Calculated properties

- Al4SiO8 [C2/m]: rigid-ion Morse (force field) bulk modulus 203 GPa; vs expt.: Al4SiO8 (mullite, Pbam): bulk modulus 167.5 GPa (single crystal, 298 K, derived from single-crystal elastic constants, resonant ultrasound spectroscopy)
- Hf4Ta2In5 intermetallic [C2/c]: DFT-PBE calculated band gap 0.00 eV